DFT results

Q: What does r2SCAN meta-GGA give for triclinic HfAlC (P-1, triclinic)?
A: The total magnetic moment per atom is 0.00 μB/atom.

Task: estimate the r2SCAN+U result for monoclinic YCoMnF7 (P21/c, monoclinic).
Answer: total magnetic moment per atom 0.00 μB/atom

Q: What does r2SCAN meta-GGA give for orthorhombic Ba2Bi2OSe4 (P212121, orthorhombic)?
A: The total magnetic moment per atom is 0.00 μB/atom.

Q: What does r2SCAN meta-GGA give for monoclinic Y3Ni6N (Pm, monoclinic) (remark: the magnetic order is undecided)?
A: The total magnetic moment per atom is 0.13 μB/atom.

Q: What does r2SCAN+rVV10 give for Zn2Al2PN5 (Pna21)?
A: The total magnetic moment per atom is 0.00 μB/atom.

In experiments on TbFeSi (PbFCl type, P4/nmm), the saturation moment per atom is 1.37 μB.
Task: estimate the r2SCAN meta-GGA result for tetragonal TbFeSi (I41md, tetragonal) (remark: 4f moments left out).
Answer: total magnetic moment per atom 0.00 μB/atom

Q: What does r2SCAN meta-GGA give for Fe2P3O10Cl (C2)?
A: The total magnetic moment per atom is 0.00 μB/atom.

Task: estimate the r2SCAN meta-GGA result for orthorhombic K2AgSb (Cmcm, orthorhombic).
Answer: total magnetic moment per atom 0.00 μB/atom